First-principles data

compound	theory	d(Ti-F) to the leaving ligand in the reactant [Å]	sum of Wiberg-Mayer bond orders to the leaving ligand	reciprocal of the compliance constant of the bond that breaks [N/m]	q_Bader(LG), reactant (LG = leaving group) [e]	vertical electronic dissociation energy (unrelaxed fragments) [kJ mol⁻¹]
the gas-phase reaction TiF(NMe2)3 → Ti(NMe2)3 + F	PBE0-D3(BJ)	1.807	0.71	344	-0.72	642